When HKSZn in R$\bar{3}$m is calculated with r²SCAN, the static k value is 7.5. When AsBaO$_6$SrY in F$\bar{4}$3m is calculated with r²SCAN, the static k value is 23.5. When Bi$_4$O$_7$ in P$\bar{1}$ is calculated with GGA-PBEsol (remark: doubtful), the static k value is 38.2. We ran r2SCAN+D3(BJ)-ATM on CsYS2O8 in P-3m1 and found that its static k value is 5.9. We ran r²SCAN on rock-salt magnesium selenide (ε_[001] = +3.6%, uniaxial) and found that its static k value is 24.0. When CuGeS$_4$Y in I$\bar{4}$ is calculated with GGA-PBEsol (remark: doubtful), the static k value is 20.1. We ran GGA-PBEsol on AlGaN$_4$Sc$_2$ in C2/m (+2.4% (001) biaxial strain) and found that its static k value is 51.0. When MgSe$_4$TeZn$_4$ in Cm is calculated with GGA-PBEsol (remark: doubtful), the static k value is 10.0. When C$_3$Lu$_2$N$_6$ in R32 is calculated with r²SCAN, the static k value is 8.5. When GaAl2B2N5 in R3m is calculated with GGA-PBEsol, the static k value is 10.8. When In$_2$O$_6$SnZn in R3 (ε_[0001] = -1.2%, uniaxial) is calculated with GGA-PBEsol (remark: doubtful), the static k value is 14.2. We ran r²SCAN on bismuth tantalate in Cm and found that its static k value is 19.3. Measurements on BiTaO4 (phase not stated) find a static permittivity of 43.5 (ceramic, at microwave frequency).